Simulation summary

According to PBEsol, luzonite Al$_{0.25}$Ga$_{0.75}$As (P-43m) has a birefringence (extraordinary less ordinary index) of 0.000. According to PBEsol, rock-salt PbTe (Fm-3m) has a birefringence (extraordinary less ordinary index) of 0.000.